| Compound | Symmetry | System | Functional | Remark | Result |
|---|---|---|---|---|---|
| AuBr3 (gold(III) bromide) | No. 2 | under 1.5 GPa pressure | HSE06+D3 | - | calculated Eg^dir 1.771 eV |
| Ti3Mo2WGe2Si | No. 38 | - | r2SCAN | - | V/N 15.4 Å3/atom |
| Ag2HgSnSTe3 | No. 8 | - | r2SCAN | without LO-TO splitting | ω_max(Γ) 301 cm-1 |
| Ni2CuSn | No. 123 | - | PBEsol+DMFT | - | calculated energy gap 0.00 eV |